Simulation summary

## Ti$_{3}$InN in Cmcm
DFT-r2SCAN results
density of states at the Fermi energy: 0.66 per eV per atom

## Hf$_{6}$RhBi$_{2}$ in P$\bar{6}$2m
DFT-r2SCAN results
R(450 nm): 49 %
R(550 nm): 54 %
R(633 nm): 55 %
R(650 nm): 57 %

## K$_{3}$AgMgCl$_{6}$ in R$\bar{3}$m
r2SCAN+rVV10 shifted to the HSE06 gap results
refractive index for 589 nm light polarised normal to the c axis: 1.63
refractive index at 589 nm for light polarized along c: 1.65

## Ca$_{4}$BiSbN in I4mm
r2SCAN+rVV10 results
energy width ΔE of the hyperbolic window: 0.00 eV
mean interband ε″ (800–2500 nm): 9.4

## TmPm₂Tl₃Se₆ in C2/m, No. 12
r2SCAN+rVV10 shifted to the HSE06 gap results
refractive index along the b axis at 589 nm: 2.99
refractive index along the a axis at 589 nm: 2.99
refractive index at 589 nm normal to the ab plane: 3.07

## LaCoAg in C2/m
DFT-r2SCAN results
average net Bader charge per La atom: 1.33 e
average net Bader charge per Co atom: -0.56 e
average net Bader charge per Ag atom: -0.77 e

## YMgNi in Pmma
DFT-r2SCAN results
Re(ε) at 633 nm: -5.3
imaginary part of the relative permittivity at 633 nm: 16

## CsGeTaSe5 in P-1
r2SCAN+rVV10 results
EFG tensor eigenvalue V$_{zz}$ for Cs: 5.08 ×10²¹ V/m²
(V$_{xx}$ − V$_{yy}$)/V$_{zz}$ at the Cs site: 0.53
unsigned quadrupole coupling constant (QCC) of Cs: 0.422 MHz
highest zero-field quadrupole resonance frequency of the Cs nuclei: 0.088 MHz
EFG tensor eigenvalue V$_{zz}$ for Ge: 4.36 ×10²¹ V/m²
(V$_{xx}$ − V$_{yy}$)/V$_{zz}$ at the Ge site: 0.67

## Mg$_{2}$Ag$_{3}$Au$_{3}$ in Immm
DFT-r2SCAN results
number of electrons in occupied 4d states per Ag atom: 9.9
Ag 4d-band center vs. E$_{F}$ (occupied states): -4.95 eV
number of electrons in occupied 5d states per Au atom: 9.8
Au 5d-band center vs. E$_{F}$ (occupied states): -4.63 eV

## TiCu$_{5}$Ga$_{2}$ in P4/mmm
DFT-r2SCAN results
wavelength of the reflectance dip: 600 nm
reflectance at the dip minimum: 46 %

## NaTbO$_{2}$ in I4$_{1}$/amd
DFT-r2SCAN results
average net Bader charge per Na atom: 0.85 e
average net Bader charge per Tb atom: 2.12 e
average net Bader charge per O atom: -1.48 e

## AsS5Cl in P1
r2SCAN+rVV10 results
avg. Bader vol. (As): 22.4 Å³
avg. Bader vol. (S): 25.7 Å³
avg. Bader vol. (Cl): 30.4 Å³

## Hf$_{2}$AlB$_{6}$ in P6/mmm
DFT-r2SCAN results
average net Bader charge per Hf atom: 1.66 e
average net Bader charge per Al atom: 2.35 e
average net Bader charge per B atom: -0.95 e

## C$_{5}$H$_{11}$KO$_{8}$S in P2$_{1}$
r2SCAN+rVV10 results
unsigned quadrupole coupling constant (QCC) of S: 4.82 MHz
highest zero-field quadrupole resonance frequency of the S nuclei: 2.46 MHz

## Y2CrZnC in P4/mmm
DFT-r2SCAN results
bulk modulus K: 92 GPa

## U$_{3}$VSb$_{5}$ in P6$_{3}$/mcm
DFT-r2SCAN results
atomic volume: 25.5 Å³/atom

## Na$_{5}$SnP$_{3}$ in P2$_{1}$/c
DFT-r2SCAN results
m$_{e}$* (DOS): 2.3 m₀
effective density of states in the conduction band at 300 K: 8.8e+19 cm⁻³
energy of the next conduction band above the lowest one: 0.00 eV
hole eff. mass: 1.2 m₀
m*$_{DOS}$,h: 1.7 m₀
N$_{V}$ (300 K): 5.8e+19 cm⁻³

## MgIn2S4 in I-42m
r2SCAN+rVV10 results
stiffness matrix element C$_{11}$: 52.2 GPa
stiffness matrix element C$_{12}$: 39.4 GPa
stiffness matrix element C$_{13}$: 27.4 GPa
stiffness matrix element C$_{33}$: 46.0 GPa
stiffness matrix element C$_{44}$: 24.6 GPa
stiffness matrix element C$_{66}$: 35.9 GPa

## Sm$_{3}$ReO$_{7}$ in Amm2
DFT-r2SCAN results
average net Bader charge per Sm atom: 2.21 e
average net Bader charge per Re atom: 2.56 e
average net Bader charge per O atom: -1.31 e

## La$_{2}$Rh$_{2}$Sn$_{3}$ in C2/m
DFT-r2SCAN results
unscreened free-electron (Drude) plasma energy: 3.51 eV
lowest principal unscreened plasma frequency: 2.91 eV
lowest plasmon energy: 13.14 eV
solar absorptance α$_{s}$ (opaque): 45 %
T$_{lum}$ (film thickness 10 nm): 25 %
energy width ΔE of the hyperbolic window: 0.00 eV

## Y$_{6}$SbAs$_{3}$Se$_{2}$ in C2/m
r2SCAN+rVV10 results
imaginary part of the interband dielectric function at 0.5 eV: 3.2
imaginary part of the interband dielectric function at 0.75 eV: 1.1
imaginary part of the interband dielectric function at 1 eV: 0.91
imaginary part of the interband dielectric function at 1.25 eV: 1.7
imaginary part of the interband dielectric function at 1.5 eV: 2.2
imaginary part of the interband dielectric function at 2 eV: 4.3

## Ba$_{2}$PtSe in R$\bar{3}$m
r2SCAN+rVV10 results
electron band mass: 0.37 m₀

## La3AsTe6 in Cmc21
r2SCAN+rVV10 results
formation energy relative to the convex hull: 156 meV/atom
atomization energy per atom: 4.40 eV atom⁻¹
density: 5.78 g/cm³
formation energy E$_{f}$ calculated with spin–orbit coupling (SOC): -1.316 eV atom⁻¹

## K$_{3}$Sr$_{3}$AlP$_{4}$ in P6$_{3}$mc
r2SCAN+rVV10 results
electron band mass: 0.40 m₀